HSE06 predicts that Y3Pd3Zn2Cd in Amm2 (remark: doubtful: it includes the strain energy of another functional's geometry) has an E_f of -0.84 eV per atom.